First-principles data

According to PBEsol on HSE06 geometries, Pt incorporated on the Zr sublattice (Pt(Zr)) in monoclinic ZrO₂ (charge +2, spin 1, about C1 symmetry, nucleus: Zr with 7 O at 2.05 to 2.28 Å, 3.72 Å from the atom with the most spin) (remark: not checked against measurements; a lower, rearranged state exists) has a ⁹¹Zr quadrupole coupling constant CQ of -19.1 MHz.

According to DD-PBE0 on HSE06 geometries, Sc incorporated on the Hf sublattice next to F incorporated on the O sublattice (Sc(Hf)–F(O)) in HfZrO₄ (space group Pc, #7) (polar orthorhombic phase, Hf and Zr in alternate (001) planes, charge +1, spin 1/2, on the O site with 2 Hf and 1 Zr at a mean 2.11 Å, about C1 symmetry, nucleus: Zr with 7 O at 2.09 to 2.24 Å, 2.16 Å from the atom with the most spin) (remark: a lower, rearranged state exists) has a ⁹¹Zr quadrupole coupling constant CQ of 14.2 MHz and an integrated spin magnetization in the atom's Voronoi volume of -0.013 electrons.